Compound & Symmetry & Functional & DOS within ~0.2 eV of E$_F$ [states/eV per atom] \\
\hline
WPtGe & P-62m & GGA-PBE & 0.682 \\